First-principles data

shorted capacitor of wurtzite Al0.67Sc0.33N (0001) on Ti-ended TiN(111) and under Al(111), 8 cation planes thick, ordered alloy with zigzag chains of the rarer cation, rock-salt TiN and fcc Al strained to fit the film, abrupt single-domain model, polarized toward the top interface, planes counted from the interface that the polarization points away from by r²SCAN+rVV10 (remark: not checked against measurements; the bottom electrode is strained by up to 5.6%) -> mean Bader charge per cation in cation plane 1 2.14 e, mean Bader charge per cation in cation plane 2 2.23 e, mean Bader charge per cation in cation plane 3 2.23 e, mean Bader charge per cation in cation plane 4 2.23 e, mean Bader charge per cation in cation plane 5 2.23 e, mean Bader charge per cation in cation plane 6 2.23 e
shorted MIM capacitor with a wurtzite AlN(0001) dielectric and Ag(110) electrodes, 8 cation layers thick, fcc Ag strained to match the film, abrupt interfaces, single domain, layers numbered along the polarization direction by r²SCAN+rVV10 (remark: not checked against measurements; the electrode is strained by up to 7.0%; an electrode reconstructed) -> mean Bader charge per cation in cation plane 1 2.39 e, mean Bader charge per cation in cation plane 2 2.40 e, mean Bader charge per cation in cation plane 3 2.40 e, mean Bader charge per cation in cation plane 4 2.40 e, mean Bader charge per cation in cation plane 5 2.40 e, mean Bader charge per cation in cation plane 6 2.40 e
ferroelectric o-phase (Pca21) Hf0.5Zr0.5O2 (001) layer between two grounded Mo (110) contacts, 8 cation planes thick, ordered alloy, bcc Mo strained to fit the film, abrupt single-domain model, polarization counted from cubic fluorite, polarized from bottom to top, with one O moved from the film's outermost layer into the electrode at the top interface, one per 79 Å², neutral cell, planes counted from the interface that the polarization points away from by r²SCAN+rVV10 (remark: not checked against measurements) -> mean Bader charge per cation in cation plane 1 2.45 e, mean Bader charge per cation in cation plane 2 2.67 e, mean Bader charge per cation in cation plane 3 2.67 e, mean Bader charge per cation in cation plane 4 2.67 e, mean Bader charge per cation in cation plane 5 2.67 e, mean Bader charge per cation in cation plane 6 2.67 e
WZ Al0.67Sc0.33N(0001) between (0001)-oriented rhenium plates with no voltage across them, 8 cation planes thick, ordered alloy with zigzag chains of the rarer cation, hcp Re strained to fit the film, abrupt single-domain model, planes counted from the interface that the polarization points away from by r²SCAN+rVV10 (remark: not checked against measurements) -> mean Bader charge per cation in cation plane 1 2.19 e, mean Bader charge per cation in cation plane 2 2.23 e, mean Bader charge per cation in cation plane 3 2.23 e, mean Bader charge per cation in cation plane 4 2.23 e, mean Bader charge per cation in cation plane 5 2.23 e, mean Bader charge per cation in cation plane 6 2.23 e
short-circuited NbN(111)/wz-Al0.67Sc0.33N(0001)/NbN(111) heterostructure with each electrode terminated by its Nb plane, NbN in the rock-salt structure constrained to the film's in-plane cell, ordered alloy 8 cationic layers thick with minority cations along zigzag chains, one domain, sharp interfaces, polarization directed away from the electrode next to the first layer by r²SCAN+rVV10 (remark: not checked against measurements; the electrode is strained by up to 5.0%) -> mean Bader charge per cation in cation plane 1 2.19 e, mean Bader charge per cation in cation plane 2 2.23 e, mean Bader charge per cation in cation plane 3 2.23 e, mean Bader charge per cation in cation plane 4 2.23 e, mean Bader charge per cation in cation plane 5 2.23 e, mean Bader charge per cation in cation plane 6 2.23 e
a shorted capacitor of wurtzite Al0.67Sc0.33N (0001) between Pt(111) electrodes, 8 cation planes thick, ordered alloy with zigzag chains of the rarer cation, at +2% biaxial strain, fcc Pt strained to fit the film, abrupt single-domain model, planes counted from the interface that the polarization points away from by r²SCAN+rVV10 (remark: not checked against measurements) -> mean Bader charge per cation in cation plane 1 2.23 e, mean Bader charge per cation in cation plane 2 2.23 e, mean Bader charge per cation in cation plane 3 2.23 e, mean Bader charge per cation in cation plane 4 2.23 e, mean Bader charge per cation in cation plane 5 2.23 e, mean Bader charge per cation in cation plane 6 2.23 e
a shorted capacitor of polar (Pca21) Hf0.5Zr0.5O2 (111) between Ru(0001) electrodes, 6 cation planes thick, ordered alloy, hcp Ru strained to fit the film, abrupt single-domain model, polarization counted from cubic fluorite, polarized from bottom to top, with one added H atom just under cation plane 6 from the bottom (by its place in the cubic fluorite), one per 45 Å², neutral cell, planes counted from the interface that the polarization points away from by r²SCAN+rVV10 (remark: not checked against measurements) -> mean Bader charge per cation in cation plane 1 2.57 e, mean Bader charge per cation in cation plane 2 2.67 e, mean Bader charge per cation in cation plane 3 2.67 e, mean Bader charge per cation in cation plane 4 2.67 e, mean Bader charge per cation in cation plane 5 2.67 e, mean Bader charge per cation in cation plane 6 2.46 e
(0001)-oriented WZ Al0.67Sc0.33N between two shorted SrMoO3(001) electrodes terminated by SrO planes, 8 cation planes thick, ordered alloy with zigzag chains of the rarer cation, cubic perovskite SrMoO3 strained to fit the film, abrupt single-domain model, planes counted from the interface that the polarization points away from by r²SCAN+rVV10 (remark: not checked against measurements; an electrode reconstructed) -> mean Bader charge per cation in cation plane 1 2.21 e, mean Bader charge per cation in cation plane 2 2.23 e, mean Bader charge per cation in cation plane 3 2.23 e, mean Bader charge per cation in cation plane 4 2.23 e, mean Bader charge per cation in cation plane 5 2.23 e, mean Bader charge per cation in cation plane 6 2.23 e
ferroelectric Pca2_1 Hf0.5Zr0.5O2(001) film sandwiched between Ti-terminated TiN(111) electrodes under short-circuit conditions, 8 cation planes thick, ordered alloy, rock-salt TiN strained to fit the film, abrupt single-domain model, polarization counted from cubic fluorite, polarized from bottom to top, with one O vacancy in the outermost layer at the bottom interface, one per 79 Å², neutral cell, planes counted from the interface that the polarization points away from by r²SCAN+rVV10 (remark: not checked against measurements; the film became distorted at an interface) -> mean Bader charge per cation in cation plane 1 2.10 e, mean Bader charge per cation in cation plane 2 2.67 e, mean Bader charge per cation in cation plane 3 2.67 e, mean Bader charge per cation in cation plane 4 2.67 e, mean Bader charge per cation in cation plane 5 2.67 e, mean Bader charge per cation in cation plane 6 2.63 e
WZ Al0.67Sc0.33N(0001) between (0001)-oriented hafnium plates with no voltage across them, 8 cation planes thick, ordered alloy with zigzag chains of the rarer cation, hcp Hf strained to fit the film, single domain, planes counted from the interface that the polarization points away from by r²SCAN+rVV10 (remark: not checked against measurements; an interface reacted) -> mean Bader charge per cation in cation plane 1 1.48 e, mean Bader charge per cation in cation plane 2 2.20 e, mean Bader charge per cation in cation plane 3 2.23 e, mean Bader charge per cation in cation plane 4 2.23 e, mean Bader charge per cation in cation plane 5 2.22 e, mean Bader charge per cation in cation plane 6 2.22 e
polar tetragonal (P4mm) BaTiO3(001) slab between the (001) faces of two short-circuited silver electrodes, 16 cation planes thick, ending in TiO2 below and BaO above, fcc Ag strained to fit the film, abrupt single-domain model, polarized toward the top interface, reached by spontaneous reversal from the opposite polarity, planes counted from the interface that the polarization points away from by r²SCAN+rVV10 (remark: not checked against measurements) -> mean Bader charge per cation in cation plane 1 2.21 e, mean Bader charge per cation in cation plane 2 1.56 e, mean Bader charge per cation in cation plane 3 2.28 e, mean Bader charge per cation in cation plane 4 1.56 e, mean Bader charge per cation in cation plane 5 2.28 e, mean Bader charge per cation in cation plane 6 1.56 e
shorted MIM capacitor with a wurtzite ZnO(0001) dielectric and Pd(111) electrodes, 8 cation layers thick, fcc Pd strained to match the film, abrupt interfaces, single domain, layers numbered along the polarization direction by r²SCAN+rVV10 (remark: not checked against measurements) -> mean Bader charge per cation in cation plane 1 1.26 e, mean Bader charge per cation in cation plane 2 1.27 e, mean Bader charge per cation in cation plane 3 1.27 e, mean Bader charge per cation in cation plane 4 1.27 e, mean Bader charge per cation in cation plane 5 1.27 e, mean Bader charge per cation in cation plane 6 1.27 e